compound, space group, case, method, theoretical band-gap energy [eV]
In4Ga4SSe7, Pm, -, HSEsol, 1.17
NbW2ReS8, Pmm2, +1.6% uniaxial strain along [001], rev-vdW-DF2, 0.63